First-principles data

| Formula | Symmetry | Theory | Computed energy gap [eV] |
|---|---|---|---|
| IrLaCa | No. 156 | LDA+SOC | 0.00 |
| HfAlYN2 | No. 12 | HSE06+D3(BJ) | 0.00 |